DFT results

optB88-vdW run on Co2Fe(0001) surface (P-3m1, No. 164), 6.2 Å thick film finished: work function = 5.1 eV
r²SCAN run on NbTaAsP(100) surface (Imm2, No. 44), 8.4 Å thick film finished: work function = 4.8 eV
GGA-PBE run on Ru2PAs(100) surface (Pmn2_1, No. 31), 8.0 Å thick film finished: work function = 4.8 eV
LDA run on dicobalt boride (Co2B) (I4/mcm, No. 140), (101) slab, 7.9 Å thick film finished: work function = 5.1 eV
GGA-PBEsol run on Si3C(11-20) surface (R3m, No. 160), 6.6 Å thick film finished: work function = 4.8 eV
LDA run on Sn2MoS6 (R-3, No. 148), 2D sheet, 2L (remark: doubtful: the cells may differ in a second way, such as a distortion that only some of them made, so their differences needn't come from the stated change) finished: work function = 6.1 eV
GGA-PBEsol run on beta-cobalt(110) surface, 6.1 Å thick film finished: work function = 4.6 eV [lab value: Co (fcc, Fm-3m): work function 5 eV]
PBE+D3(BJ) run on MoTiPdS6 (Cm, No. 8), 2D sheet, 1 layer thick (remark: doubtful) finished: work function = 5.7 eV
r²SCAN run on hcp Pd (P63/mmc), (0001) surface, 11.4 Å film finished: work function = 5.3 eV [lab value: Pd (fcc, Fm-3m): work function 5.12 eV]
GGA-PBEsol run on CrMo3N4(11-20) surface (P-6m2, No. 187), 7.0 Å thick film (remark: doubtful) finished: work function = 4.3 eV
AM05 run on barium manganese arsenide (BaMn2As2) (I4/mmm, No. 139), (101) slab, 11.2 Å thick film (remark: not the ground state) finished: work function = 3.5 eV
GGA-PBE run on TiGe(0001) surface (P6_3/mmc, No. 194), 10.1 Å thick film finished: work function = 4.6 eV